Computed values

WC run on Mn3Co3Sn2 (space group P-4m2) finished: calculated energy gap = 0.0 eV
PBEsol+D3 run on buetschliite (K2CaC2O6), uniaxial strain ∥ [1-100]: +4.5% finished: calculated energy gap = 4.2 eV
PBE run on monoclinic Fe3CoS2Se2 (space group Pm) finished: calculated energy gap = 0.0 eV
PBE run on PtCoGeSi (space group P4mm) finished: calculated energy gap = 0.0 eV